At the r²SCAN+rVV10 level, a sheet of Mo3 S2 Se4 (remark: doubtful: it includes the strain energy of another functional's geometry) shows an alloy formation energy referenced to the corresponding MoSe2 and MoS2 sheets of -1.891 meV atom⁻¹.
According to PBE+D3(BJ), S6 Sn1 Ta1 V1 in P312, trigonal has an a-axis length of 6.098 Å, a unit-cell edge length c of 5.533 Å, a theoretical density of 5.059 g cm⁻³, a mean nearest-neighbor separation of 2.432 Å and a mean interlayer spacing ⟨d⟩ of 5.533 Å.